Calculated properties

Compound	Space group	Functional	Incompressibility [GPa]
cubic CaGeTe2	Fd-3m, #227	PET-OMAD-S (machine-learned potential)	42
tetragonal Pd5Y2Si2	P4/mmm, #123	SevenNet-l3i5 (machine-learned potential)	129